formula; symmetry; case; method; remark; result
MgO; Fm-3m; -0.75% uniaxial strain along [110]; rigid-ion Morse (force field); -; "strain energy per atom 0.435 meV/atom; uniaxial stress (tension positive) -1.958 GPa"
LiBiTi2O6; R3; -1% equibiaxial strain in (0001); DFT (r2SCAN); -; "strain energy per atom 2.021 meV/atom; average in-plane stress (tensile positive) -2.865 GPa"
BaPbHf2O6; Pmm2; uniaxially strained by +2.4% along [001]; DFT-PBE; -; "strain energy per atom 4.642 meV/atom; uniaxial stress (tension positive) 3.808 GPa"
β-TaNO; P21/c; +0.8% equibiaxial strain in (010); DFT (LDA); -; "strain energy per atom 2.031 meV/atom; average in-plane stress (tensile positive) 4.179 GPa"
κ-Co3AlC; Pm-3m; +3% shear strain between [110] and [001]; PET-MAD-S 1.6 (machine-learned potential); -; "strain energy per atom 2.820 meV/atom; shear stress 3.084 GPa"
HfPtSe4; P2/m; biaxially strained by +2% in the (100) plane, cell otherwise fixed; PBE+D3(BJ); -; "strain energy per atom 7.170 meV/atom; average in-plane stress (tensile positive) 2.525 GPa"
hcp ruthenium metal; -; +1% equibiaxial strain in (0001); EAM (force field); -; "strain energy per atom 2.700 meV/atom; average in-plane stress (tensile positive) 1.731 GPa"
PtSSe; -; sheet, +1% in-plane biaxial strain; MS2; -; "strain energy per atom 2.148 meV/atom; average in-plane stress σ2D (+ tensile, − compressive) 1.045 N/m"
TaGe2; P6222; +2.25% biaxial strain in the (0001) plane, other dimensions held; CHGNet 0.3.0 (machine-learned potential); -; "strain energy per atom 15.45 meV/atom; average in-plane stress (tensile positive) 6.180 GPa"
Zr2GeSiO8; P-4m2; +3% equibiaxial strain in (100); DFT-PBEsol; -; "strain energy per atom 14.34 meV/atom; average in-plane stress (tensile positive) 3.337 GPa"
diamond (carbon); -; biaxially strained by +1.5% in the (111) plane, cell otherwise fixed; PET-OMat-S+D3(BJ) (machine-learned potential); -; "strain energy per atom 9.396 meV/atom; average in-plane stress (tensile positive) 17.27 GPa"
MnSO4 (manganese sulphate); Cmcm; +2.4% strain along the [010] axis, no transverse cell relaxation; SevenNet-0 (machine-learned potential); -; "strain energy per atom 1.634 meV/atom; uniaxial stress (tension positive) 1.825 GPa"
MgCd3Zn3O7; Cm; uniaxially strained by +0.8% along [001]; MACE-MPA-0 (machine-learned potential); -; "strain energy per atom 0.357 meV/atom; uniaxial stress (tension positive) 1.015 GPa"
cadmium dolomite (MgCdC2O6); -; under +1.8% shear between [1-100] and [0001]; MACE-MPA-0 (machine-learned potential); -; "strain energy per atom 0.403 meV/atom; shear stress 0.671 GPa"
MgSiO3; R3c; -0.8% uniaxial strain along [1-100]; DFT-PBEsol; -; "strain energy per atom 0.684 meV/atom; uniaxial stress (tension positive) -3.230 GPa"
MgBrI; P3m1; +0.8% uniaxial strain along [11-20]; PBE+D3(BJ); -; "strain energy per atom 0.264 meV/atom; uniaxial stress (tension positive) 0.380 GPa"
CdGe2I6; P-3m1; +3% biaxial strain in the (0001) plane, other dimensions held; rev-vdW-DF2; -; "strain energy per atom 9.569 meV/atom; average in-plane stress (tensile positive) 1.356 GPa"
Co3NiFe4; Im-3m; uniaxially strained by -4.5% along [001]; MACE-MPA-0 (machine-learned potential); -; "strain energy per atom 10.64 meV/atom; uniaxial stress (tension positive) -6.725 GPa"
half-Heusler titanium cobalt antimonide; -; uniaxially strained by +2.4% along [110]; LAK; -; "strain energy per atom 6.166 meV/atom; uniaxial stress (tension positive) 4.782 GPa"
PtNiSi2; Pmc21; uniaxially strained by +2.4% along [010]; CHGNet 0.3.0 (machine-learned potential); -; "strain energy per atom 0.964 meV/atom; uniaxial stress (tension positive) 0.772 GPa"
Ba2ZrTiO6; Pmm2; uniaxially strained by +1.6% along [100]; rigid-ion Morse (force field); doubtful; "strain energy per atom 2.684 meV/atom; uniaxial stress (tension positive) 3.782 GPa"
Cd4SSeTe2; P3m1; uniaxially strained by -2% along [0001]; DFT-PBEsol; -; "strain energy per atom 2.208 meV/atom; uniaxial stress (tension positive) -1.078 GPa"
TiGe2O6; C2; biaxially strained by +2.25% in the (001) plane, cell otherwise fixed; PET-MAD-S 1.6 (machine-learned potential); -; "strain energy per atom 2.664 meV/atom; average in-plane stress (tensile positive) 1.242 GPa"
ordered AlP0.5As0.5; P3m1; -3% strain along the [0001] axis, no transverse cell relaxation; GFN1-xTB (tight binding); -; "strain energy per atom 8.664 meV/atom; uniaxial stress (tension positive) -4.401 GPa"